r2SCAN+rVV10 gives the reaction [C4H9S]* + Hf(NEtMe)4 → NEtMe* + [C4H9S]Hf(NEtMe)3 (Hf(NEtMe)4 = tetrakis(ethylmethylamido)hafnium) at a full inhibitor layer of butanethiol (bound by BuSH + OH* → C4H9S* + H2O; 3.3 per nm²), less one molecule per cell, on a-HfO₂ slab with 6.7 surface OH per nm² (1.19 nm² cell) (remark: an unconfirmed saddle; one patch of a glass that a learned potential made) a Bader net atomic charge of the reacting S at the saddle point of -0.71 e and a Bader net atomic charge of the reacting N at the saddle point of -1.25 e.